First-principles data

We ran PBE+D3(BJ) on the neutral Se_S defect in hexagonal MoSSe in P-6m2 (pure-element reservoirs, 24-atom supercell) and found that its E_form is 0.45 eV.
We ran DFT (PBE) on the neutral V_Si defect (site 1 of 2) in tetragonal HfZrSi2O8 in I-4m2 (pure-element reservoirs, 36-atom supercell) and found that its E_form is 14.70 eV.
When the neutral Cl_i defect in monoclinic AgCd2CCl in Pm (pure-element reservoirs, 30-atom supercell) is calculated with DFT (PBE), the E_form is 1.31 eV.
When the neutral V_Al defect (next to 1 As and 3 P) in trigonal InAl2P2As in P3m1 (pure-element reservoirs, 24-atom supercell) is calculated with SevenNet-0+D3(BJ) (machine-learned potential), the E_form is 3.09 eV.
When the neutral V_S defect (site 2 of 3) in monoclinic Ga2S3 in Cc (Ga-rich case, periodic cell with 30 atoms) is calculated with DFT (PBE), the E_form is 1.56 eV.
We ran revTPSS on the neutral V_As defect (site 2 of 2) in hexagonal TiAs in P6_3/mmc (Ti-rich case, periodic cell with 32 atoms) (remark: doubtful: it includes the strain energy of another functional's geometry) and found that its E_form is 1.82 eV.
When a neutral Ru vacancy in Ru2HgSi in P4/mmm (32-atom cell, from the pure elements) is calculated with DFT (PBEsol), the E_form is 0.70 eV.
We ran DFT (PBE) on the neutral V_N defect (site 1 of 4) in trigonal WMoN2 in P3m1 (pure-element reservoirs, 32-atom supercell) and found that its E_form is 1.26 eV.
We ran DFT (PBEsol) on the neutral Se_C defect in rhombohedral MgPbCSe in R3m (pure-element reservoirs, 28-atom supercell) and found that its E_form is -5.33 eV.
We ran PW91 on the neutral V_Bi defect (site 1 of 2) in trigonal In3SbBi2 in P3m1 (pure-element reservoirs, 24-atom supercell) (remark: doubtful: it includes the strain energy of another functional's geometry) and found that its E_form is 1.10 eV.
When the neutral V_Ru defect in rhombohedral RuPdSi4 in R-3m (pure-element reservoirs, 24-atom supercell) is calculated with DFT (r2SCAN) (remark: doubtful: it includes the strain energy of another functional's geometry), the E_form is 2.34 eV.
We ran PET-OMat-S (machine-learned potential) on a neutral As vacancy (site 1 of 3) in Mg3As2 in P42/nmc (40-atom cell, Mg-rich) and found that its E_form is 1.65 eV.
When the neutral V_Nb defect in orthorhombic HfZrNb2O8 in Pmm2 (pure-element reservoirs, 24-atom supercell) is calculated with DFT (PBEsol), the E_form is 2.85 eV.
When the neutral Ge_i defect in cubic Ge3N4 in I-43d (Ge-rich case, periodic cell with 28 atoms) is calculated with PBEsol+D3(BJ) (remark: doubtful: it includes the strain energy of another functional's geometry), the E_form is 5.89 eV.
We ran SevenNet-l3i5 (machine-learned potential) on a neutral Ta-on-Si antisite (site 1 of 3) in TaSi3C4 in P3m1 (32-atom cell, from the pure elements) and found that its E_form is 1.47 eV.
When the neutral Sn_i defect in rhombohedral SnSi4C5 in R3m (pure-element reservoirs, 30-atom supercell) is calculated with PBE+D3(BJ) (remark: doubtful: it includes the strain energy of another functional's geometry), the E_form is 9.13 eV.
When a neutral Ga interstitial in GaAl3N4 in P3m1 (under +3% of biaxial strain in the (0001) plane, 32-atom cell, from the pure elements) is calculated with DFT (PBEsol), the E_form is 8.33 eV.
We ran DFT (PBE) on the neutral As_Al defect (site 2 of 4) in rhombohedral Al4BAs5 in R3m (pure-element reservoirs, 40-atom supercell) (remark: doubtful) and found that its E_form is 2.01 eV.
When the neutral H_i defect in orthorhombic MgZnF4 in Cmmm (biaxially strained by -2% in the (001) plane (tetragonal {001}), cell of 24 atoms, relative to the elemental phases) is calculated with LAK (remark: doubtful: it includes the strain energy of another functional's geometry), the E_form is 2.96 eV.
When the neutral Cd_Hg defect (site 1 of 4) in orthorhombic CdHg3Te4 in Pmm2 (pure-element reservoirs, 32-atom supercell) is calculated with PET-OMAD-S (machine-learned potential), the E_form is -0.48 eV.
When the neutral V_Rb defect in rhombohedral RbLuSe2 in R-3m (pure-element reservoirs, 28-atom supercell) is calculated with PBE+D3(BJ) (remark: doubtful: it includes the strain energy of another functional's geometry), the E_form is 2.98 eV.
We ran DFT (PBEsol) on the neutral Co_Ag defect in tetragonal CoAgAl2 in P4/mmm (-2.4% biaxial epitaxial strain on (001) (ordered-phase indexing), 32-atom simulation cell, elemental phases as reference) and found that its E_form is -0.12 eV.
We ran PET-OMAD-S (machine-learned potential) on a neutral Mo vacancy (site 2 of 3) in TaMoN2 in P3 (36-atom cell, from the pure elements) and found that its E_form is 0.37 eV.
We ran r2SCAN+rVV10 on the neutral V_P defect (site 1 of 7) in rhombohedral GaIn6P7 in R3m (pure-element reservoirs, 42-atom supercell) (remark: doubtful: it includes the strain energy of another functional's geometry) and found that its E_form is 2.72 eV.
We ran DFT-LDA on the neutral Ga_i defect in monoclinic GaP in C2/m (-1% biaxial (11-20) strain, 36-atom supercell, Ga-rich conditions) (remark: doubtful: it includes the strain energy of another functional's geometry) and found that its E_form is 2.61 eV.
We ran optB88-vdW on a neutral Al-on-P antisite in AlBNP in R3m (28-atom cell, from the pure elements) (remark: doubtful: it includes the strain energy of another functional's geometry) and found that its E_form is 4.12 eV.
We ran PBE+D4 on the neutral V_S defect (site 3 of 4) in trigonal InGa3S4 in P3m1 (pure-element reservoirs, 32-atom supercell) (remark: doubtful: it includes the strain energy of another functional's geometry) and found that its E_form is 3.45 eV.
We ran r2SCAN+rVV10 on the neutral V_W defect in hexagonal NbWS2Se2 in P-6m2 (pure-element reservoirs, 24-atom supercell) (remark: doubtful: it includes the strain energy of another functional's geometry) and found that its E_form is 4.83 eV.
We ran DFT-LDA on the neutral V_Zr defect (next to 6 Se) in trigonal Zr3S2Se4 in P-3m1 (pure-element reservoirs, 36-atom supercell) (remark: doubtful: it includes the strain energy of another functional's geometry) and found that its E_form is 7.55 eV.
When the neutral Se_W defect in trigonal WSeTe in P-3m1 (pure-element reservoirs, 24-atom supercell) is calculated with DFT (PBEsol) (remark: doubtful: it includes the strain energy of another functional's geometry), the E_form is 3.21 eV.
We ran MACE-MPA-0 (machine-learned potential) on the neutral V_Al defect (next to 4 As) in trigonal Al3As2Sb in P3m1 (pure-element reservoirs, 24-atom supercell) and found that its E_form is 3.11 eV.
We ran SCAN on the neutral C_i defect in rhombohedral TiSiC2 in R3m (pure-element reservoirs, 28-atom supercell) (remark: doubtful: it includes the strain energy of another functional's geometry) and found that its E_form is 2.10 eV.